We ran r2SCAN on Ru substituting for Hf at the I2 intrinsic stacking fault on (0001) in Hf in P6₃/mmc (remark: not checked against measurements; a lower structure may be missing) and found that its segregation energy (on the site nearest the fault plane, negative if bound) is 0.025 eV and its segregation energy (on the lowest site near the fault, negative if bound) is -0.177 eV.

When substitutional O on the Si site at the (3,1) single Shockley stacking fault on the (0001) plane in SiC in P6₃mc (4H polytype, Zhdanov notation read towards the Si face, charge state 0) is calculated with PBEsol on rescaled r²SCAN geometries (VASP) (remark: not checked against measurements), the segregation energy (on the site nearest the fault plane, negative if bound, from the bulk's hexagonal site) is 0.011 eV and the segregation energy (on the lowest site near the fault, negative if bound, from the bulk's hexagonal site) is -0.020 eV.

We ran BEEF-vdW on rescaled rev-vdW-DF2 geometries on Sc_Si in ScSi(010) (Sc termination, depth 0.4 Å) (b > a > c) (remark: the same calculation in rev-vdW-DF2 missed its lab check on pure metals; run without spin, though it may be magnetic; reference state: run without spin, though it may be magnetic) and found that its segregation energy (from the like site 5.4 Å deep, negative if this site is favored) is -0.56 eV.

We ran RPBE on rescaled rev-vdW-DF2 geometries on B_Al in NiAl(100) (Al termination, depth 2.9 Å) (remark: the same calculation in rev-vdW-DF2 missed its lab check on pure metals) and found that its segregation energy (from the like site 5.7 Å deep, negative if this site is favored) is -0.21 eV.

When Be substituting for B at the (111) coherent twin boundary in BP in F-43m (rotation-type twin, total supercell charge -1) is calculated with r²SCAN (VASP) (remark: not checked against measurements; uncertain by about 0.005 eV from the potential step across the fault), the segregation energy (on the site nearest the fault plane, negative if bound, from the side of the polar fault on which the guest's energy is lower) is -0.026 eV and the segregation energy (on the lowest site near the fault, negative if bound, from the side of the polar fault on which the guest's energy is lower) is -0.050 eV.

We ran RPBE on r²SCAN geometries on Ga replacing Zr at the metal-centered coherent twin boundary (cations on the twin plane), (111), in ZrN in Fm-3m (remark: not checked against measurements) and found that its segregation energy (on the site nearest the fault plane, negative if bound) is 0.607 eV and its segregation energy (on the lowest site near the fault, negative if bound) is -0.065 eV.

We ran PBEsol on r²SCAN geometries on interstitial sodium at an intrinsic stacking fault on the (111) plane of ZnS in F-43m (charge state +1) (remark: not checked against measurements) and found that its segregation energy (on the lowest site in the fault, negative if bound, from the side of the polar fault on which the guest's energy is lower) is -0.420 eV.

When Ru in place of one Si atom in the top plane of the Si/Ti-terminated Ti5Si3(0001) surface is calculated with r²SCAN+rVV10 on rescaled rev-vdW-DF2 geometries (remark: the same calculation in rev-vdW-DF2 missed its lab check on pure metals; the slab may have a lower magnetic state; reference state: run without spin, though it may be magnetic), the segregation energy (from the like site 5.1 Å deep, negative if this site is favored) is -0.43 eV.

When Ga on Al's site at the intrinsic stacking fault on (111) in AlN in F-43m (charge 0) is calculated with HSE06 on r²SCAN geometries (VASP) (remark: not checked against measurements), the segregation energy (on the site nearest the fault plane, negative if bound) is 0.063 eV and the segregation energy (on the lowest site near the fault, negative if bound) is 0.002 eV.

We ran RPBE on rescaled rev-vdW-DF2 geometries on Ni₂Si(100) (δ phase, Ni termination) with Nb on one top-plane Ni site (indexed with b < a < c) (remark: the same calculation in rev-vdW-DF2 missed its lab check on pure metals) and found that its segregation energy (from the like site 4.4 Å deep, negative if this site is favored) is 0.32 eV.

We ran PBEsol on rescaled r²SCAN geometries (VASP) on a substitutional hafnium atom occupying the silicon site at the (0001) stacking fault of type I3 (T2) in Si in P6₃/mmc (charge state 0) (remark: not checked against measurements; a lower structure may be missing) and found that its segregation energy (on the site nearest the fault plane, negative if bound) is 0.626 eV and its segregation energy (on the lowest site near the fault, negative if bound) is -0.034 eV.

We ran RPBE on r²SCAN geometries on Ga on Pt's site at the coherent twin boundary on (111) in Pt in Fm-3m (remark: not checked against measurements) and found that its segregation energy (on the site nearest the fault plane, negative if bound) is 0.001 eV and its segregation energy (on the lowest site near the fault, negative if bound) is -0.009 eV.

When Au on Ti's site at the top of the slip by 1/3[-12-10] on (10-10) in Ti in P63/mmc is calculated with r2SCAN (remark: not checked against measurements; this method probably overstates the magnetism), the segregation energy (on the site nearest the fault plane, negative if bound) is -0.110 eV and the segregation energy (on the lowest site near the fault, negative if bound) is -0.323 eV.

When B on N's site at the coherent twin boundary through the cations on (111) in HfN in Fm-3m is calculated with r2SCAN (remark: not checked against measurements; the reference site may not be converged), the segregation energy (on the site nearest the fault plane, negative if bound) is 0.181 eV, the segregation energy (on the lowest site near the fault, negative if bound) is -0.023 eV and the change in the fault energy per 1% of sites (estimated for a dilute random solution) is 9.7 mJ/m².

When TiN(100) with Al in place of one N atom 2.1 Å below the surface is calculated with BEEF-vdW on rescaled rev-vdW-DF2 geometries (remark: the same calculation in rev-vdW-DF2 missed its lab check on pure metals; metastable, as a structure with a displaced host atom lies over 1 eV lower; reference state: run without spin, though it may be magnetic), the segregation energy (from the like site 4.3 Å deep, negative if this site is favored) is -0.44 eV.

We ran r²SCAN (VASP) on In substituting for Au at the (111) coherent twin boundary in Au in Fm-3m (remark: not checked against measurements) and found that its segregation energy (on the site nearest the fault plane, negative if bound) is -0.038 eV.